First-principles data

formula  case  method  remark  result
RuO$_4$* → RuO$_3$* + O* on Ru(0001) already carrying 5.9 × 10¹⁴ NH/cm²  1.02 nm² of surface per periodic cell  harmonic transition-state theory on optB88-vdW//rev-vdW-DF2  the same calculation in rev-vdW-DF2 missed its lab check on clean surfaces' barriers; an adsorbed state may be short-lived; may be too fast, as any rise to the separated fragments isn't counted  lg(k$_{fwd}$/s⁻¹) at 200 °C 12.4; lg(k$_{fwd}$/s⁻¹) at 300 °C 12.5; lg(k$_{fwd}$/s⁻¹) at 400 °C 12.5
surface reaction Al(CH$_3$)I_ads → Al(CH$_3$)_ads + I_ads on single-crystal Mo(111)  -  harmonic transition-state theory on rev-vdW-DF2  this method missed its lab check on barriers; no saddle, as the path falls straight to the products  lg(k$_{fwd}$/s⁻¹) at 200 °C 12.7; lg(k$_{fwd}$/s⁻¹) at 300 °C 12.7; lg(k$_{fwd}$/s⁻¹) at 400 °C 12.7; log10 of the site-normalized backward rate constant in s⁻¹ at unit coverages, 300 °C 7.3